Calculated properties

HSE run on interstitial copper near the interface of SiO2 on Si3N4, 0.5 Å into the amorphous SiO2 from interface 2, bonded to 2 N + 2 O at charge +2, bonded to 1 N + 1 O + 2 Si at charge -1 (remark: one site in one model; a metastable level; its depth differs with its charge; this method missed its lab check) finished: +1/0 trap level above the valence band edge of amorphous Si3N4 = 3.37 eV, Ec − E(+1/0), amorphous Si3N4 = 1.07 eV, +1/0 trap level above the valence band edge of amorphous SiO2 = 5.71 eV, Ec − E(+1/0), amorphous SiO2 = 1.77 eV